{"formula": "corundum (Al2O3)", "case": "Ca at the Al position complexed with N at the O position (Ca_Al–N_O), charge -1, spin 1/2, about C1 symmetry, nucleus: Al with 1 N at 1.86 Å and 5 O at 1.87 to 2.01 Å, 1.86 Å from the atom with the most spin", "xc": "PBEsol on HSE06 geometries", "quadrupole coupling eQVzz/h of ²⁷Al [MHz]": -9.30, "net spin on the atom (in its Voronoi cell) [electrons]": 0.001}
{"formula": "AlN", "case": "Ge at the Al position complexed with Mg at the Al position (Ge_Al–Mg_Al), charge +1, spin 1/2, about Cs symmetry, nucleus: Al with 4 N at 1.87 to 1.91 Å, 1.91 Å from the atom with the most spin", "xc": "DD-PBE0 on HSE06 geometries", "quadrupole coupling eQVzz/h of ²⁷Al [MHz]": 5.65, "net spin on the atom (in its Voronoi cell) [electrons]": -0.003}